1. Ru/Rh interphase boundary with (0001)_hcp and (111)_fcc contact planes, the lowest in energy of 3 small samples, listed from the bottom up, strained by up to 0.3%, close-packed rows parallel, with about 25% of the atoms exchanged at random between the two interfacial planes: r²SCAN (remark: the mixing is imposed, and needn't be stable) minimum Ru-Rh distance between the bottom Ru layer and the top Rh layer 2.63 Å